When the gas-phase oxidative addition Ru(chd)(CO)2 + HBr → RuH(chd)Br(CO)2 (chd: 1,3-cyclohexadiene) is calculated with r2SCAN-D4//ωB97X-D3(BJ) (remark: the same calculation in ωB97M-V missed its lab check on transition metals' reaction enthalpies; the path may end in a higher isomer of the product), the enthalpy change from reactants to products at 298 K is -122.5 kJ/mol.